Q: What does harmonic transition-state theory on optB88-vdW//rev-vdW-DF2 give for the reaction chd* → cyclo[CH2CHCHCHCHCH]* + H* on Ru(0001) precovered with 5.9 Cl per nm² (1.02 nm² cell, chd: 1,3-cyclohexadiene) (remark: the same calculation in rev-vdW-DF2 missed its lab check on clean surfaces' barriers)?
A: The log10 k_fwd (s⁻¹) at 200 °C is 11.6, the log10 k_fwd (s⁻¹) at 300 °C is 11.8, the log10 k_fwd (s⁻¹) at 400 °C is 12.0 and the base-10 logarithm of the per-site reverse rate constant in s⁻¹ at 300 °C and unit coverages is 8.2.

Task: estimate the harmonic transition-state theory on RPBE//rev-vdW-DF2 result for the elementary step *NH → *H + *N on Rh(100).
Answer: log10 k_fwd (s⁻¹) at 200 °C 0.3, log10 k_fwd (s⁻¹) at 300 °C 2.6, log10 k_fwd (s⁻¹) at 400 °C 4.3 and base-10 logarithm of the per-site reverse rate constant in s⁻¹ at 300 °C and unit coverages 2.8

Q: What does harmonic transition-state theory on r2SCAN+rVV10//rev-vdW-DF2 give for the reaction Ir(cod)(Cp)* → Ir(cyclo[CCHCHCHCH])(cod)* + H* on Ir(211) precovered with 5.5 H per nm² (1.82 nm² cell, cod: 1,5-cyclooctadiene) (remark: the same calculation in rev-vdW-DF2 missed its lab check on clean surfaces' barriers; an adsorbate's ring lies on the surface, and has nearly left its metal; the barrier may be far too high, as the path may not begin at the reactant's lowest pose; may be too fast, as any rise to the separated fragments isn't counted)?
A: The log10 k_fwd (s⁻¹) at 200 °C is 10.0, the log10 k_fwd (s⁻¹) at 300 °C is 10.4 and the log10 k_fwd (s⁻¹) at 400 °C is 10.8.

Task: estimate the harmonic transition-state theory on optB88-vdW//rev-vdW-DF2 result for the decomposition of surface-bound HCOOH to surface-bound COOH and H on Mo(321) with 5.4 coadsorbed I atoms per nm² (1.11 nm² surface supercell) (remark: the same calculation in rev-vdW-DF2 missed its lab check on clean surfaces' barriers; the layer rearranges into a higher form than its reference, and a lower one may exist; no saddle, as the path falls straight to the products).
Answer: log10 k_fwd (s⁻¹) at 200 °C 10.8, log10 k_fwd (s⁻¹) at 300 °C 11.2, log10 k_fwd (s⁻¹) at 400 °C 11.4 and base-10 logarithm of the per-site reverse rate constant in s⁻¹ at 300 °C and unit coverages 5.9